First-principles data

When the reactant complex of the gas-phase reaction Al(CH3CH(CH3)O)(CH3)2 + Si(OH)2(OSiH3)2 → Al(OSi(OH)(OSiH3)2)(CH3)2 + CH3CH(CH3)OH (singlet; second reactant: a molecular model of a geminal silanol; surface modeled: silica) is calculated with ωB97X-D3(BJ), the H-O internuclear distance for the bond formed in going from reactants to products is 1.64 Å and the MBO of the H–O bond that forms in the reaction is 0.14. We ran HSE06 on the (Al_{Si}–H_{i}) defect complex in beta-N4Si3 (space group No. 176) (charge -1, spin 1/2, about Cs symmetry, nucleus: Si with 4 N at 1.73 to 1.74 Å, 2.71 Å from the atom with the most spin) (remark: this charge is never the stable one; the isotropic part lacks core polarization) and found that its smallest-magnitude principal value of the ²⁹Si hyperfine tensor is -1.24 MHz, its ²⁹Si hyperfine parameter A_2 (principal values ordered by magnitude) is -1.44 MHz and its largest-magnitude principal component of A(²⁹Si) is -2.71 MHz. We ran HSE06 (relaxed in HSE06) + transition-state theory with r2SCAN prefactors on interstitial hydrogen in amorphous indium gallium zinc oxide (In:Ga:Zn = 2:1:2) (mean over samples) (remark: a learned potential made the glass; the activation energy is too high, to judge by measurements) and found that its log10 diffusion coefficient (cm²/s) of the defect with charge +1 at T = 100 °C is -18.3, its log10 diffusion coefficient (cm²/s) of the defect with charge +1 at T = 200 °C is -14.7, its log10 diffusion coefficient (cm²/s) of the defect with charge +1 at T = 300 °C is -12.3 and its log10 diffusion coefficient (cm²/s) of the defect with charge +1 at T = 400 °C is -10.7. We ran rev-vdW-DF2 on the formation of AlCl* and CH3CH(CH2)CH3* from Al(CH3CH(CH2)CH3)Cl* on the RuAl(100) surface terminated by aluminum (remark: this method puts whole depositions too far uphill) and found that its surface reaction energy ΔE, each adsorbate in its own cell is 0.30 eV. When the point defect K_{Ga} in β-Ga2O3 (space group No. 12) (on the 4i site with 6 O neighbours at a mean 2.00 Å) is calculated with r2SCAN with HSE06 band edges (remark: a further charge may be stable), the highest stable charge state is 0.00 e. We ran LAK on r2SCAN geometries on an O atom (bonded to 1 In and 2 Ga; 3.31 Å from the defect) at an O vacancy (charge 0; the missing O was bonded to 2 Ga and 1 Zn; nearest metals Ga at 2.3 Å, Zn at 2.7 Å, Ga at 3.1 Å, Ga at 3.2 Å and Zn at 3.5 Å) in amorphous InGaZnO4 (remark: such values missed their lab check; a learned potential made the glass; includes a lasting rearrangement of the glass) and found that its ¹⁷O QCC (C_Q) is 4.68 MHz. When MoO2Cl2 adsorbed on bare noncrystalline HfO2 (1.19 nm² cell) is calculated with ωB97M-V//r2SCAN+rVV10 (remark: not checked against measurements; one patch of a glass that a learned potential made), the molecular adsorption energy (negative if bound) is -3.08 eV. We ran r2SCAN+rVV10//rev-vdW-DF2 on C-H bond scission in adsorbed CH to give C* + H* on Al/Ir-terminated IrAl(110) (remark: the same calculation in rev-vdW-DF2 missed its lab check; the surface itself rearranges) and found that its E_a from the adsorbed reactant is 1.48 eV. We ran PBE0-D3(BJ) on r2SCAN+rVV10 geometries on the reaction Si-O + HF → Si-F + H-O of one molecule with one Si-O bond in a-Si2N2O (at the bond with the lowest transition state found) (remark: barely checked against measurements; a learned potential made the glass; probably about 0.2 eV too low, to judge by coupled cluster on molecules; the molecule may have easier ways to react; the attacked bond doesn't fully break) and found that its activation barrier ΔE‡ referenced to the molecule's most stable precursor state at the bond is 0.64 eV. When an N atom (bonded to 2 C and Hf; one of 2 alike) of intact adsorbed HfCp(NMe2)3 on Ru(0001), with a quarter layer of O in hcp hollows (2×2) (coverage 0.99 per nm²) is calculated with PBEsol ΔSCF on r2SCAN+rVV10 geometries (remark: its lab check passed, but had no case like this; the hole is probably overscreened in this small cell), the N 1s core-electron binding energy (CEBE) from E_F on a scale anchored to one measured line is 397.87 eV. We ran B2GP-PLYP-D3(BJ)//ωB97X-D3(BJ) on the gas-phase ion-pair dissociation e⁻ + MoO2HCl → Mo(O)HCl⁺ (rearranged) + O⁻ + e⁻ (remark: not checked against measurements) and found that its thermochemical onset at 0 K is 13.94 eV. When an O atom (bonded to 1 In and 3 Zn; 3.59 Å from the defect) at an O vacancy holding one H (charge +1; as H on metal; the missing O was bonded to 1 In, 1 Ga and 1 Zn; nearest metals Ga at 1.8 Å, In at 2.0 Å, Zn at 2.8 Å, In at 3.4 Å and Zn at 3.7 Å) in non-crystalline In–Ga–Zn oxide with [In]:[Ga]:[Zn] = 5:1:6 is calculated with r2SCAN (remark: such values missed their lab check; a learned potential made the glass; the sign means little, as η is near 1), the ¹⁷O QCC (C_Q) is -1.57 MHz and the quadrupolar asymmetry parameter η_Q is 0.95. We ran r2SCAN+rVV10 on the removal of one surface atom as SiF(g) on 4H-SiC(0001), with one H on each top Si atom, after adsorbing 2.0 HF per nm² (0.98 nm² cell) (remark: not checked against measurements; a rebuilt layer, which a real surface needn't reach; an upper bound; on the hexagonally stacked one of this polytype's two terraces) and found that its energy required for removal at the least strongly held site found, any ligands being taken from the surface is 8.94 eV. We ran a collision-limit estimate on CCSD(T)//PBE0-D3(BJ) on the gas-phase reaction GaMeCl2 → GaCl2 + Me (remark: not checked against measurements) and found that its log10 of the upper limit to the high-pressure-limit rate constant (s⁻¹) at 200 °C is -17.5, its log10 of the upper limit to the high-pressure-limit rate constant (s⁻¹) at 300 °C is -11.3 and its log10 of the upper limit to the high-pressure-limit rate constant (s⁻¹) at 400 °C is -7.0. When gaseous SnCl2(SMe2) (name: dichloro(dimethyl sulfide)tin) is calculated with PBE0-D3(BJ)//ωB97X-D3(BJ) (remark: not checked against measurements), the IE_v is 8.72 eV, the adiabatic ionization energy (AIE) is 8.36 eV, the adiabatic electron affinity (optimised anion fragmented but still loosely held together) is 1.06 eV and the vertical electron detachment energy of the weakly bound anionic fragment complex is 2.02 eV. We ran rev-vdW-DF2//r2SCAN+rVV10 on bis(tert-butylimido)bis(dimethylamido)molybdenum adsorbed on a full inhibitor layer of acetylacetone (enol) (bound by Hacac → C5H7O2* + ½ H2; 3.4 per nm²) on bare TiN(100) slab (1.78 nm² cell) (remark: not checked against measurements; its electronic state is in doubt) and found that its molecular adsorption energy (negative if bound) is -0.68 eV. We ran PBEsol on r2SCAN geometries on Be on In's site at the antiphase boundary on (110) in InP (space group F-43m) (after sliding sideways from the ideal structure, charge -1) (remark: not checked against measurements; the reference site may not be converged) and found that its ΔE_seg (site adjacent to the fault plane, nearest position, negative = segregation favored) is 0.122 eV and its minimum segregation energy among sites near the fault, negative if attractive is 0.065 eV. When HCOOH(ads) → COOH(ads) + H(ads) on Mo(110) at an O precoverage of 6.2 nm⁻² (1.12 nm² cell) is calculated with RPBE//rev-vdW-DF2 (remark: the layer rearranges into a higher form than its reference, and a lower one may exist; the barrier may be too high, as the path starts above the reactants' lowest state), the E_a from the adsorbed reactant is 0.27 eV. When the etch step (*Si)2(*SiH)SiH + HF(g) + H2O(g) → (*Si)(*SiH)SiHF + *SiH + H2O(g) (HF breaking the Si-Si back bond, with H2O as the proton's relay) on dimer-reconstructed Si(100)-(2×1) surface with each dimer atom capped by one H (1.18 nm² cell) is calculated with transition-state theory on HSE06-D3(BJ)//r2SCAN+rVV10 (remark: r2SCAN+rVV10 missed its lab check on barriers), the log10 of the kinetic constant in s⁻¹ for the adsorbed molecule passing over the barrier at 25 °C is -13.8, the log10 of the kinetic constant in s⁻¹ for the adsorbed molecule passing over the barrier at 250 °C is -3.2 and the log10 of the kinetic constant in s⁻¹ for the adsorbed molecule passing over the barrier at 600 °C is 2.3. We ran r2SCAN+rVV10 on a full inhibitor layer of CF3COOH (bound by CF3COOH → C2O2F3* + ½ H2) on clean (111) facet of Cu (1.48 nm² cell, 6.1 molecules per nm²) (remark: this method missed its lab check on layers' densities and losses) and found that its mean reaction energy, ΔE_rxn, per molecule is -1.04 eV and its ΔE for re-adding the most weakly bound molecule to the layer is -1.06 eV. When an O atom (neighbours Ga at 1.86 Å (which has 3 O), Ga at 1.89 Å (5 O), Zn at 1.93 Å (4 O); 2.48 Å from the defect) at an O vacancy (charge 0; the missing O was bonded to 2 Ga and 1 Zn; nearest metals Ga at 1.5 Å, Ga at 1.6 Å, Zn at 2.1 Å, Zn at 3.4 Å and Ga at 3.5 Å) in non-crystalline In–Ga–Zn oxide with [In]:[Ga]:[Zn] = 1:2:1 is calculated with LAK on r2SCAN geometries (remark: such values missed their lab check; a learned potential made the glass; the sign means little, as η is near 1), the ¹⁷O QCC (C_Q) is -5.18 MHz and the quadrupolar asymmetry parameter η_Q is 0.98. We ran PBE0-D3(BJ)/SMD//B3LYP-D4 with no outer waters on the aqueous equilibrium [Y(H2O)8]³⁺ + HPO4²⁻ ⇌ [Y(HPO4)(H2O)8]⁺ (ligand, in any protonation state: phosphate) (remark: the same calculation in ωB97M-V/SMD missed its lab check; the method's mean absolute error on like measurements is 8.8 log units) and found that its log10 of the complex formation constant at 25 °C is 12.6. We ran r2SCAN+rVV10 on Bi adatom on a free-standing 1H-WS2 monolayer containing a single top-layer S vacancy (where it lands from below) and found that its net Bader charge of Bi is 0.10 e, its Hirshfeld spin moment of Bi is 2.68 μB, its total spin moment of the cell is 3 μB and its nearest-neighbour Bi–S distance is 3.61 Å. We ran HSE06 on r2SCAN+rVV10 geometries on cubic rocksalt (B1) GaN with 8.33% gadolinium substitution on the cation sublattice (stress-free, one quasi-random Ga44Gd4N48 cell) (remark: not checked against measurements; 4f levels left out) and found that its valence band top measured from that of the wurtzite phase, using anion alignment is 0.39 eV and its ΔE_c relative to wurtzite (anion-aligned) is -0.99 eV. We ran ωB97M-V//ωB97X-D3(BJ) on gaseous PdCl2 (name: palladium dichloride) (remark: the singlet is spin-contaminated, so the true gap is probably about twice this) and found that its singlet–triplet electronic energy gap (E_S − E_T) is 0.19 eV. We ran harmonic transition-state theory on RPBE//rev-vdW-DF2 on CH2CHCCH* dissociation to CHCHCCH* and H* on NiSi(010) with mixed Ni/Si termination (indexed with b < a < c) and found that its lg(k_fwd/s⁻¹) at 200 °C is 4.3, its lg(k_fwd/s⁻¹) at 300 °C is 5.9, its lg(k_fwd/s⁻¹) at 400 °C is 7.0, its log10 of the reverse rate constant in s⁻¹ at 300 °C, per site at unit coverages is 5.2 and its reactive sticking coefficient at 300 °C (log10) is 0.0. When the gas-phase dissociative ionization e⁻ + CoCp(CNMe) → Co(CNMe) + Cp⁺ + 2 e⁻ (CNMe: methyl isocyanide) is calculated with PBE0-D3(BJ)//ωB97X-D3(BJ) (remark: not checked against measurements), the thermochemical onset at 0 K is 12.05 eV. When the gas-phase reaction Sn(acac)2 + H2O → Sn(OH)(acac) + Hacac (acac: acetylacetonato) is calculated with ωB97M-V//PBE0-D3(BJ) (remark: not checked against measurements; the barrier from the reactants' complex may be much higher), the H_TS − ΣH(separated reactants) at 298 K, one step is 64.0 kJ/mol, the Gibbs free energy of activation at 298 K and 1 bar (one step, relative to separated reactants) is 107 kJ/mol, the Gibbs free energy of activation at 500 K and 1 bar (one step, relative to separated reactants) is 137 kJ/mol and the Gibbs free energy of activation at 700 K and 1 bar (one step, relative to separated reactants) is 168 kJ/mol. When the gas-phase reaction Li(OtBu) → Li(OH) + Me2C=CH2 is calculated with ωB97M(2)//PBE0-D3(BJ) (remark: not checked against measurements), the H_TS − H_reactants at 298 K, single step is 247.0 kJ/mol. When an added Rb atom in a-Al2O3 (Fermi level at mid-gap) is calculated with PBEsol on r2SCAN geometries (remark: not checked against measurements; a learned potential made the glass), the stable charge state q is 1 e. When the third transition state in the aqueous cleavage of the Ti-N bond of Ti(OH)3-NH2 (a cluster model of the oxidised surface of a nitride of Ti) by HF2⁻ (3 further explicit waters, etchant at 1 mol/L, a path on which the metal first binds the new group; at this point: Ti-N breaks) is calculated with ωB97M-V/SMD//B3LYP-D4, the Wiberg bond index of the Ti–N bond to the leaving group is 0.05, the q_IAO(central Ti) is 1.45 e and the leaving-nitrogen IAO charge is -0.86 e. When a Si dangling bond (backed by one Ge, one O and one Si) with As in place of the Si near the interface of HfO2/SiO2 on Si0.75Ge0.25(001) strained to Si (0.6 Å into the Si0.75Ge0.25 from interface 1, the upper (001) face of Si0.75Ge0.25 against SiO2) is calculated with r2SCAN (remark: one site in one model; shallow levels aren't counted), the charge state stable throughout the band gap of Si0.75Ge0.25 is 0.00 e.